According to DFT-r2SCAN, Cd$_{2}$YGe$_{2}$ in P$\bar{3}$m1 (remark: doubtful: it includes the strain energy of another functional's geometry) has a formation enthalpy of -0.4 eV atom⁻¹. At the MACE-MPA-0 (machine-learned potential) level, HfGeO$_{4}$ in R$\bar{3}$m shows a formation enthalpy of -2.4 eV atom⁻¹. According to MACE-MPA-0 (machine-learned potential), AlGaO$_{3}$ in R3m has a formation enthalpy of -2.5 eV atom⁻¹. At the DFT (LDA) level, ordered In$_{0.5}$Ga$_{0.5}$S in P$\bar{6}$m2 shows a formation enthalpy of -0.7 eV atom⁻¹. According to PW91, ordered PtSi$_{0.25}$Ge$_{0.75}$ in Pm (remark: doubtful: it includes the strain energy of another functional's geometry) has a formation enthalpy of -0.4 eV atom⁻¹. At the DFT-r2SCAN level, ordered Hf$_{0.5}$Zr$_{0.5}$O$_{2}$ in R$\bar{3}$m shows a formation enthalpy of -3.7 eV atom⁻¹. At the SevenNet-l3i5 (machine-learned potential) level, Al$_{2}$Cr$_{3}$Ti$_{3}$C$_{4}$ in P$\bar{3}$m1 shows a formation enthalpy of -0.5 eV atom⁻¹. According to MACE-MPA-0 (machine-learned potential), ScInGa2O6 in R3 has a formation enthalpy of -2.3 eV atom⁻¹. Experimentally, GeS (orthorhombic, Pnma) has a formation enthalpy of -69 kJ/mol. At the MACE-MPA-0 (machine-learned potential) level, GeS in F$\bar{4}$3m (remark: doubtful: it includes the strain energy of another functional's geometry) shows a formation enthalpy of 0.1 eV atom⁻¹. At the PET-MAD-S 1.6+D3(BJ) (machine-learned potential) level, InKF$_{4}$ in I$\bar{4}$m2 shows a formation enthalpy of -2.8 eV atom⁻¹. According to PET-OMat-S (machine-learned potential), AlCdCuSc in F$\bar{4}$3m has a formation enthalpy of -0.2 eV atom⁻¹. At the DFT-r2SCAN level, ordered Sn$_{0.25}$Si$_{0.75}$C in Cm shows a formation enthalpy of 0.8 eV atom⁻¹. At the rVV10 level, WGeSi in I4mm shows a formation enthalpy of 0.0 eV atom⁻¹. Experimentally, La2O3 (P-3m1) has a formation enthalpy of -1793 kJ/mol (A-type (hexagonal), 298.15 K, combustion calorimetry). According to DFT-PBEsol, A-type La$_{2}$O$_{3}$ has a formation enthalpy of -3.5 eV atom⁻¹. According to PET-OMat-S (machine-learned potential), antiperovskite Cr3GaN in Pm-3m has a formation enthalpy of -0.3 eV atom⁻¹. At the AM05 level, ZnSiN$_{2}$ in P3m1 shows a formation enthalpy of -0.7 eV atom⁻¹. According to PBE+U, FeMnGd$_{3}$C$_{6}$ in P6$_{3}$/m has a formation enthalpy of -0.2 eV atom⁻¹. According to PW91, ZnGeN2 in R3m has a formation enthalpy of -0.2 eV atom⁻¹. At the PET-OMat-S (machine-learned potential) level, CuAg$_{6}$Co$_{5}$ in P3m1 shows a formation enthalpy of 0.3 eV atom⁻¹. At the optB88-vdW level, In$_{2}$Pt$_{10}$CSe in Pmmm (remark: doubtful: it includes the strain energy of another functional's geometry) shows a formation enthalpy of 0.1 eV atom⁻¹. According to PBE+D3(BJ), MgZnNBr in R3m has a formation enthalpy of -0.7 eV atom⁻¹. According to DFT-PBE, Ru2Ir2Cu3Al7 in P4mm has a formation enthalpy of -0.6 eV atom⁻¹. According to MACE-MPA-0 (machine-learned potential), Sn$_{2}$PbSrO$_{6}$ in I$\bar{4}$2m has a formation enthalpy of -2.0 eV atom⁻¹. At the PBE+U level, ordered Ba$_{0.8}$Sr$_{0.2}$MnO$_{3}$ in P4/mmm shows a formation enthalpy of -2.4 eV atom⁻¹. At the DFT (LDA) level, Ga4Al3N4As3 in Cm (remark: doubtful: it includes the strain energy of another functional's geometry) shows a formation enthalpy of -0.6 eV atom⁻¹. According to LAK, BiFe$_{4}$NaO$_{8}$ in R3m (remark: not the ground state; doubtful: it includes the strain energy of another functional's geometry) has a formation enthalpy of -1.6 eV atom⁻¹. At the DFT (LDA) level, PtGe2Se3 in Immm (remark: doubtful: it includes the strain energy of another functional's geometry) shows a formation enthalpy of -0.2 eV atom⁻¹. At the LAK level, ordered PbGe$_{0.5}$Si$_{0.5}$O$_{4}$ in Cmm2 (remark: doubtful: it includes the strain energy of another functional's geometry) shows a formation enthalpy of -1.6 eV atom⁻¹. According to DFT-PBE, InGaAl4N6 in Cm (remark: doubtful: it includes the strain energy of another functional's geometry) has a formation enthalpy of -1.1 eV atom⁻¹. According to DFT (LDA), TaNbVN3 in P-6m2 (P-6m2 order with 0% unlike pairs) has a formation enthalpy of -1.5 eV atom⁻¹. According to DFT (LDA), CdMnS2 in Cm (remark: doubtful: it includes the strain energy of another functional's geometry) has a formation enthalpy of -0.6 eV atom⁻¹. As measured, SiC (phase not stated) has a formation enthalpy of -65.3 kJ/mol (298 K, marked uncertain). According to DFT (LDA), wurtzite SiC (started as wurtzite) has a formation enthalpy of -0.3 eV atom⁻¹.